Calculated properties

Crystal & Symmetry & Case & Functional & Result \\
\hline
CeLaS2F2 & P4mm, tetragonal & - & r2SCAN & E_hull 1 meV per atom; cohesion energy 6.00 eV per atom; density 5.61 g/cc \\
Sn6As2Se3S & C2/m, monoclinic & - & HSE06 & computed E_gap with SO coupling 0.00 eV \\
PuIn2CsI6 & P1, triclinic & - & r2SCAN+rVV10 & absolute local spin moment on Pu including SOC 4.77 μB \\
Cr2PtBiO8 & Cmmm, orthorhombic & - & HSE06 & computed Eg 0.23 eV \\
BiMoTi & Cmcm, orthorhombic & - & r2SCAN+rVV10 & magnetization M 0.07 μB/atom \\
Cu2PdNiSc4 & R-3m, rhombohedral & - & r2SCAN & colour parameter L* 67; CIE a* 3; CIELAB b* 10; CIELAB chroma C* 10 \\
CaFeB14 & Imma & - & r2SCAN & smallest boron–boron separation d_min 1.75 angstrom; distance between the nearest iron and boron atoms 2.12 angstrom; distance between the nearest calcium and boron atoms 2.50 angstrom \\
CuNa2Se2 & Cmc21, orthorhombic & - & r2SCAN & 3d orbital population per Cu atom (occupied states) 9.6; copper 3d band centre (filled states only, Fermi level at zero) -2.30 eV; 4p orbital population per Se atom (occupied states) 5.0; selenium 4p band centre (filled states only, Fermi level at zero) -2.11 eV \\
gadolinium tantalate & Cmc21, orthorhombic & - & r2SCAN & pressure derivative of the band gap 13.5 meV/GPa; computed band gap volume deformation potential -1.39 eV; computed change in the smallest direct energy gap per unit volumetric strain 1.53 eV; fractional change in magnetic moment per fractional change in volume 0.01; incompressibility K 103 GPa \\
InY6Se5 & C2/m, monoclinic & - & r2SCAN+rVV10 & Bader partial charge averaged over Y sites 1.69 e; Bader partial charge averaged over In sites -2.08 e; Bader partial charge averaged over Se sites -1.61 e \\
LaGd3V4O16 & C222 & - & r2SCAN & E_hull 5 meV per atom; cohesion energy 6.59 eV per atom; density 5.25 g/cc \\
MnMgSc2 & P4/mmm, tetragonal & - & r2SCAN & D(EF) 0.92 per eV per atom \\
C11H6Cl2FN & P-1, triclinic & - & r2SCAN+rVV10 & 3p orbital population per Cl atom (occupied states) 5.0; band center ε_3p − E_VBM of occupied Cl states -3.21 eV; 2p orbital population per F atom (occupied states) 5.3; band center ε_2p − E_VBM of occupied F states -5.94 eV \\
C2H6O6S2Zn & Cc, monoclinic & - & r2SCAN+rVV10 & G 9.9 GPa; Young modulus 25.2 GPa; Poisson coefficient 0.27; density 2.47 g/cc; incompressibility K 18.1 GPa; AU 0.90 \\
Ti2Ir3Zn2 & C2/m & - & r2SCAN & titanium electric field gradient (Vzz) 3.92 ×10²¹ V/m²; EFG asymmetry (Ti) 0.12; abs(CQ) for Ti 23.4 MHz; highest zero-field quadrupole resonance frequency of the Ti nuclei 5.01 MHz; zinc electric field gradient (Vzz) -5.61 ×10²¹ V/m²; EFG asymmetry (Zn) 0.79 \\
Li4MnAlO6 & C2 & - & HSE06 & computed energy gap for one spin direction 4.90 eV \\
Sr4HgSn2 & R-3m & - & r2SCAN & CBM effective mass 0.49 m_e \\
Fr2H2Se & C2/c & - & r2SCAN+rVV10 & francium electric field gradient (Vzz) 3.14 ×10²¹ V/m²; EFG asymmetry (Fr) 0.29; hydrogen electric field gradient (Vzz) 3.11 ×10²¹ V/m²; EFG asymmetry (H) 0.00; abs(CQ) for H 0.215 MHz; highest zero-field quadrupole resonance frequency of the H nuclei 0.161 MHz \\
Mg2As & I4/mmm & - & r2SCAN & N_4s(EF) of As in states/(eV·As atom) 0.016; N_4p(EF) of As in states/(eV·As atom) 0.18 \\
TlSb & C2/m & 121Sb Mössbauer spectrum & r2SCAN+rVV10 & Sb isomer shift relative to InSb -2.16 mm/s; e²qQ for Sb 8.33 mm/s; antimony electric field gradient (Vzz) -19.0 ×10²¹ V/m²; EFG asymmetry (Sb) 0.36 \\
Au4Mg2ScY & R-3m, rhombohedral & - & r2SCAN & Bader partial charge averaged over Y sites 1.77 e; Bader partial charge averaged over Sc sites 1.67 e; Bader partial charge averaged over Mg sites 1.58 e; Bader partial charge averaged over Au sites -1.65 e \\
TiNpCuS4 & Imma, orthorhombic & - & HSE06 & computed Eg 0.00 eV \\
Zn2PdMg & Pmmn, orthorhombic & - & r2SCAN & smallest zinc–zinc separation d_min 2.68 angstrom; distance between the nearest magnesium and palladium atoms 2.70 angstrom; distance between the nearest palladium and zinc atoms 2.70 angstrom \\
IrCa2SrO5 & Immm, orthorhombic & - & r2SCAN & abs(CQ) for Ca 1.85 MHz; highest zero-field quadrupole resonance frequency of the Ca nuclei 0.367 MHz \\